DFT results

Compound, Space group, System, experiment, Method, Remark, Result
(11-20) wurtzite SiGe surface, P63mc, "5.9 Å film, hydrogen-capped", -, HSE06@PBE, -, conduction band minimum below the vacuum level 2.66 eV
Ga3AlP2Sb2, Cm, "Se substituting for Sb (next to 2 Al and 2 Ga), 1 in 8", -, DFT (PBE), -, computed E_LUMO − E_HOMO 0.000 eV
orthorhombic I2 S1 Sb2 Se1, Pmn21, "neutral S vacancy (VS), 24-atom cell, from the pure elements", -, PBE+D3, -, E_form 1.37 eV
nickeline (nickel arsenide), -, "(10-10) face, 15.6 Å film", -, DFT (PBEsol), -, WF 4.92 eV
Sc2 Se1 Te2, -, "neutral Te vacancy (VTe) in a sheet, 35-atom cell, from the pure elements", -, WC, doubtful: it includes the strain energy of another functional's geometry, E_form 2.46 eV
hexagonal C2 Ti1 W1, P-6m2, -, -, DFT (PBE), -, density of states within about 0.2 eV of the Fermi energy 0.366 states/eV per atom; mean Fermi velocity ⟨vF⟩ 6.173 10⁵ m/s
monoclinic Ge6 S2 Se4 Sn3 Te3, Cm, -, -, PET-OMAD-S (machine-learned potential), -, S-wave velocity of the polycrystalline material 1.903 km s⁻¹; θD from elastic constants 217.8 K
1T-tin diselenide, -, "I substituting for Se (ISe), 1 in 18", -, PBE+D3(BJ), doubtful, energy of substitution -0.29 eV
(111) fluorite-type Al2Au surface, -, 10.4 Å film, -, DFT (PBEsol), -, mean nearest-neighbour distance 2.578 Å; film thickness measured between the outermost atomic centers 8.382 Å; smallest interatomic separation 2.554 Å
tetragonal As2 O1 Sr4, I4/mmm, "La substituting for Sr (LaSr) (10-fold site), 1 in 20", -, PBEsol+D3(BJ), doubtful: it includes the strain energy of another functional's geometry, energy of substitution 0.93 eV
InGaN2, I-42d, "(110) surface, 6.8 Å film", -, DFT (PBE), -, surface energy per unit area 1.42 J m⁻²
(100) orthorhombic Mo3 N2 W1 surface, Imm2, 6.3 Å film, -, DFT (PBE), -, computed VBM–CBM gap 0.00 eV
Zr2InC MAX phase, -, "Ge substituting for In (GeIn), 1 in 8", -, SevenNet-0 (machine-learned potential), -, energy of substitution -0.15 eV
alpha-chromium, -, -, "a = 2.881 Å (α (bcc)), density 7.14 g/cm³ (288 to 293 K)", r2SCAN meta-GGA, -, unit-cell parameter a 2.819 Å; density 7.705 g/cm³; mean nearest-neighbour distance 2.442 Å; smallest interatomic separation 2.442 Å
NiO, R-3m, "neutral H interstitial, 28-atom cell", -, DFT (PBEsol), "doubtful: the moment doesn't fit the electron count, so bands are partly filled on this k-mesh", total magnetization of the cell 0.803 μ_B; largest atomic spin magnetic moment 1.261 μ_B
(11-20) trigonal Cd2 Se1 Te1 surface, P3m1, 4.4 Å film, -, DFT (PBEsol), -, conduction band minimum below the vacuum level 3.52 eV